First-principles data

Calculations on TaWMo2Si8 (space group Cmm2) (at 3 GPa) with r²SCAN+rVV10 yield an electronic DOS in a window of about ±0.4 eV centered on the Fermi energy of 0.220 states/eV per atom.
With PBEsol, we obtain for TiVO4 (space group I4_1md) (+1.5% biaxial strain in the (001) plane) an electronic DOS in a window of about ±0.4 eV centered on the Fermi energy of 0.354 states/eV per atom, a near-EF spin polarization of 78.89 %, a largest on-site spin moment of 0.933 Bohr magnetons, a strain energy of 5.047 meV atom⁻¹ and a mean in-plane stress σ∥ (positive = tensile) of 5.565 GPa.
Calculations on CoPtNi2Si4 (space group Pm) (-1% biaxial strain in the (010) plane) with PBE yield an electronic DOS in a window of about ±0.4 eV centered on the Fermi energy of 0.291 states/eV per atom, a strain energy of 1.315 meV atom⁻¹ and a mean in-plane stress σ∥ (positive = tensile) of -1.611 GPa.
With PW91, we obtain for Hf5ZrN6 (space group P2/m) an electronic DOS in a window of about ±0.4 eV centered on the Fermi energy of 0.284 states/eV per atom.
Calculations on Ta5VN6 (space group P-6) (+1% uniaxial strain along [1-100]) with r²SCAN yield an electronic DOS in a window of about ±0.4 eV centered on the Fermi energy of 0.155 states/eV per atom, a strain energy of 1.419 meV atom⁻¹ and a uniaxial stress (tension positive) of 4.343 GPa.
With MS2, we obtain for La2Zn17 (space group R-3m) an electronic DOS in a window of about ±0.4 eV centered on the Fermi energy of 0.265 states/eV per atom.
Calculations on ZrTa2Nb3N6 (space group C2/m) with rev-vdW-DF2 (remark: doubtful: the cell's symmetry or starting geometry may have kept it from a lower structure) yield an electronic DOS in a window of about ±0.4 eV centered on the Fermi energy of 0.428 states/eV per atom.
With PBE, we obtain for Hf4Co7Ge6 (space group Im-3m) (at 7.5 GPa) (remark: doubtful: the average over energy may be far from the value at the Fermi level itself, and can even change the other way) an electronic DOS in a window of about ±0.4 eV centered on the Fermi energy of 0.413 states/eV per atom.
With LDA, we obtain for TiMo2ReTe8 (space group P-6m2) (at 1 GPa) an electronic DOS in a window of about ±0.4 eV centered on the Fermi energy of 0.439 states/eV per atom.
Calculations on Hf4SSe5Te2 (space group Pm) with r²SCAN+rVV10 yield an electronic DOS in a window of about ±0.4 eV centered on the Fermi energy of 0.290 states/eV per atom.
With PBEsol, we obtain for MoNbTi2O8 (space group C2/m) (at 8 GPa) an electronic DOS in a window of about ±0.4 eV centered on the Fermi energy of 0.443 states/eV per atom, a near-EF spin polarization of 16.34 % and a largest on-site spin moment of 0.502 Bohr magnetons.
With r²SCAN, we obtain for pyrite cobalt disulfide (no spin) an electronic DOS in a window of about ±0.4 eV centered on the Fermi energy of 0.748 states/eV per atom.
Calculations on TiZr2TaSe8 (space group C2/m) (+1.5% biaxial strain in the (100) plane, other dimensions held) with GFN1-xTB (tight binding) (remark: doubtful: it relaxed to a cell whose proportions differ from the given one's by over 8%) yield an electronic DOS in a window of about ±0.4 eV centered on the Fermi energy of 0.758 states/eV per atom, a strain energy of 3.561 meV atom⁻¹ and a mean in-plane stress σ∥ (positive = tensile) of 1.652 GPa.
Calculations on Sr5Si3 (space group I4/mcm) with MS2 (remark: doubtful) yield an electronic DOS in a window of about ±0.4 eV centered on the Fermi energy of 0.432 states/eV per atom.
With GFN1-xTB (tight binding), we obtain for SnGe10Si (space group Pm) an electronic DOS in a window of about ±0.4 eV centered on the Fermi energy of 0.075 states/eV per atom.
With PBEsol, we obtain for NiPdRh4S8 (space group F-43m) (-1.2% biaxial strain in the (001) plane) an electronic DOS in a window of about ±0.4 eV centered on the Fermi energy of 0.601 states/eV per atom.
With PBE, we obtain for WSiC2 (space group P3m1) (at 8 GPa) an electronic DOS in a window of about ±0.4 eV centered on the Fermi energy of 0.327 states/eV per atom.
Calculations on Ga4Al2N5Sb (space group P3m1) with PBEsol yield an electronic DOS in a window of about ±0.4 eV centered on the Fermi energy of 0.098 states/eV per atom.
With PBE+D3(BJ), we obtain for Mo3VS4Se4 (space group P3m1) (+0.5% biaxial strain in the (0001) plane) an electronic DOS in a window of about ±0.4 eV centered on the Fermi energy of 0.144 states/eV per atom, a near-EF spin polarization of -20.41 %, a largest on-site spin moment of 0.778 Bohr magnetons, a strain energy of 0.643 meV atom⁻¹ and a mean in-plane stress σ∥ (positive = tensile) of 1.167 GPa.
Calculations on Li6SiWS8 (space group P-42m) with r²SCAN yield an electronic DOS in a window of about ±0.4 eV centered on the Fermi energy of 0.427 states/eV per atom.
With PBEsol, we obtain for CoPd3Cu2Sn6 (space group P-3m1) (on the lattice of CoAu3Cu2Sn6) an electronic DOS in a window of about ±0.4 eV centered on the Fermi energy of 0.546 states/eV per atom.
Calculations on ordered CuS0.5Se0.5 (space group P3m1) (-0.5% uniaxial strain along [11-20]) with LDA yield an electronic DOS in a window of about ±0.4 eV centered on the Fermi energy of 0.329 states/eV per atom.
Calculations on In2GaAsSb2 (space group C2) (C2 order with 56% unlike pairs) with TPSS yield an electronic DOS in a window of about ±0.4 eV centered on the Fermi energy of 0.497 states/eV per atom.
Calculations on WPdSi (space group Pnma) (+2% biaxial strain in the (001) plane) with RPBE yield an electronic DOS in a window of about ±0.4 eV centered on the Fermi energy of 0.497 states/eV per atom.